First-principles data

GdZnPO [R-3m] / DFT-r2SCAN / abs(CQ) for O: 0.954 MHz / highest zero-field quadrupole resonance frequency of the O nuclei: 0.286 MHz
SrSnTe₃ [Pnma] / r2SCAN+rVV10 / normalized first moment of the occupied Te 5p projected density of states about EF: -2.23 eV
CrSbO₄ [P2₁/c] / r2SCAN+U / Vzz at the Cr nucleus: 1.59 ×10²¹ V/m² / EFG asymmetry parameter η at the Cr site: 0.10 / abs(CQ) for Cr: 5.76 MHz / highest zero-field quadrupole resonance frequency of the Cr nuclei: 2.88 MHz / Vzz at the Sb nucleus: -12.3 ×10²¹ V/m² / EFG asymmetry parameter η at the Sb site: 0.18
La₄RhPt [C2/c] / DFT-r2SCAN / plasma frequency ωp: 2.71 eV / rms band velocity at the Fermi level: 3.03 ×10⁵ m/s / ρλ: 21.6 ×10⁻¹⁶ Ω m² / minimum plasma frequency: 2.32 eV / highest plasma frequency ωp in any direction: 2.97 eV / figure of merit ρλ along the optimal transport axis: 17.9 ×10⁻¹⁶ Ω m²